Computed values

Calculations on Bi₃GaS₃TeSe₂ (Pm, monoclinic) with DFT-LDA (remark: doubtful: it includes the strain energy of another functional's geometry) yield a mixing energy relative to Bi₃GaS₃Te₃ and Bi₃GaS₃Se₃ in the Pm structure of 3.755 meV atom⁻¹.